First-principles data

We ran r2SCAN on MnRh5 (P4/mmm, #123) and found that its volume is 13.7 Å³/atom.
When Ba6Sr2Ca (P21/m) is calculated with r2SCAN, the volume is 61.4 Å³/atom.
When Ca4Rh (Pm-3m, #221) is calculated with r2SCAN, the volume is 34.9 Å³/atom.
When CeSbBr6 (C2/m, #12) is calculated with r²SCAN+rVV10, the volume is 34.8 Å³/atom.
When Pd3AuSn2 (P-3m1, #164) is calculated with r2SCAN, the volume is 17.3 Å³/atom.
We ran r²SCAN+rVV10 on FrB3H8 (Cmcm, #63) and found that its volume is 11.7 Å³/atom.
When CeAsOSe2 (P2_1/m, #11) is calculated with r2SCAN, the volume is 22.3 Å³/atom.
When CaCu3Ga2Ta2O12 (Pn-3) is calculated with r²SCAN+U, the volume is 10.4 Å³/atom.
When Rb2Sn2SbAs (P3m1, #156) is calculated with r²SCAN+rVV10, the volume is 35.6 Å³/atom.
When NaNpP2O7 (C2) is calculated with r2SCAN, the volume is 14.0 Å³/atom.
We ran r2SCAN on Ba2Sr6Pt (Fm-3m, #225) and found that its volume is 52.6 Å³/atom.
When Hg2V3Br8 (C2/m, #12) is calculated with r²SCAN+U+rVV10, the volume is 32.5 Å³/atom.
When TiMnSn (P6_3/mmc, #194) is calculated with r2SCAN, the volume is 17.6 Å³/atom.
When RbSiAsS4 (P2_1/m, #11) is calculated with r²SCAN+rVV10, the volume is 25.7 Å³/atom.
When RbPbAsCl6 (P312, #149) is calculated with r²SCAN+rVV10, the volume is 32.5 Å³/atom.
When Ho4TiO4Se4 (C2/m, #12) is calculated with r2SCAN, the volume is 18.7 Å³/atom.